DFT results

1. ordered In<sub>0.125</sub>Ga<sub>0.875</sub>Te<sub>0.25</sub>Se<sub>0.75</sub> (P3m1), +2.4% biaxial strain in the (0001) plane, other dimensions held: HSE06+D3 average nearest-neighbour interatomic distance 2.526 Å, shortest Ga nearest-neighbour distance 2.452 Å, first-shell Ga bond distance (max.) 2.632 Å
2. Ti<sub>2</sub>W<sub>2</sub>Co<sub>2</sub>NiPt (Cmmm), +1% biaxial strain in the (001) plane, other dimensions held: r2SCAN meta-GGA average nearest-neighbour interatomic distance 2.602 Å, shortest Pt nearest-neighbour distance 2.659 Å, first-shell Pt bond distance (max.) 2.816 Å
3. In<sub>3</sub>NP<sub>2</sub> (P3m1), +1.6% biaxial strain in the (0001) plane, other dimensions held: r2SCAN meta-GGA average nearest-neighbour interatomic distance 2.383 Å, shortest In nearest-neighbour distance 2.180 Å, first-shell In bond distance (max.) 2.565 Å
4. MnGa<sub>4</sub> (Im-3m), +1.5% shear strain between [110] and [001]: r2SCAN meta-GGA (remark: not the ground state) average nearest-neighbour interatomic distance 2.399 Å, shortest Ga nearest-neighbour distance 2.385 Å, first-shell Ga bond distance (max.) 2.419 Å
5. CaZrO<sub>3</sub> (Cmcm), on the lattice of SrZrO3: r2SCAN meta-GGA average nearest-neighbour interatomic distance 2.194 Å, mean first-shell distance ⟨R⟩ for the Ca site 2.715 Å
6. LiLuNiGe (F-43m), on the lattice of LiLuNiSi: r2SCAN meta-GGA average nearest-neighbour interatomic distance 2.637 Å, average Ge-site bond length (8 nearest neighbors) 2.637 Å
7. ordered Hf<sub>0.8</sub>Zr<sub>0.2</sub>Ag (P4/mmm): r2SCAN meta-GGA (remark: doubtful) average nearest-neighbour interatomic distance 2.993 Å
8. Sr<sub>2</sub>WAgO<sub>6</sub> (C2/m), +3.6% uniaxial strain along [001], other dimensions held: r2SCAN meta-GGA average nearest-neighbour interatomic distance 2.077 Å, shortest Sr nearest-neighbour distance 2.515 Å, first-shell Sr bond distance (max.) 2.876 Å
9. MnPtSn (F-43m), on the lattice of UPtSn: DFT (PBEsol) average nearest-neighbour interatomic distance 2.844 Å, average Mn-site bond length (4 nearest neighbors) 2.844 Å
10. LaBiO<sub>4</sub> (C2/c), +1% uniaxial strain along [010], other dimensions held: HSE06 hybrid DFT average nearest-neighbour interatomic distance 2.100 Å, shortest Bi nearest-neighbour distance 2.020 Å, first-shell Bi bond distance (max.) 2.361 Å
11. InC12, sheet, on the lattice of LiC12: r2SCAN meta-GGA average nearest-neighbour interatomic distance 1.600 Å, height difference Δz between the highest and lowest atoms 6.765 Å, average In-site bond length (12 nearest neighbors) 3.671 Å
12. orthorhombic Sb<sub>2</sub>O<sub>3</sub> (Pccn), -2.25% uniaxial strain along [001], other dimensions held: DFT (PBEsol) average nearest-neighbour interatomic distance 2.019 Å, shortest Sb nearest-neighbour distance 2.007 Å, first-shell Sb bond distance (max.) 2.070 Å
13. Sr<sub>3</sub>Mg<sub>3</sub>In<sub>2</sub>Ga (P-62m), on the lattice of Ca3Mg3In2Ga: r2SCAN meta-GGA average nearest-neighbour interatomic distance 3.039 Å, average Sr-site bond length (11 nearest neighbors) 3.412 Å
14. L12 TiAl3 (Pm-3m), -3% uniaxial strain along [110], other dimensions held: r2SCAN meta-GGA average nearest-neighbour interatomic distance 2.712 Å, shortest Al nearest-neighbour distance 2.712 Å, first-shell Al bond distance (max.) 2.796 Å
15. SrGaSiH (P3m1), +2.4% biaxial strain in the (10-10) plane, other dimensions held: HSE06 hybrid DFT (remark: doubtful: two programs disagree under PBEsol) average nearest-neighbour interatomic distance 2.121 Å, shortest Ga nearest-neighbour distance 1.765 Å, first-shell Ga bond distance (max.) 1.765 Å
16. La<sub>3</sub>Pt<sub>2</sub>CuIn<sub>3</sub> (P-62m), +3% shear strain between [0001] and [1-100]: r2SCAN meta-GGA average nearest-neighbour interatomic distance 2.909 Å, shortest In nearest-neighbour distance 2.732 Å, first-shell In bond distance (max.) 3.538 Å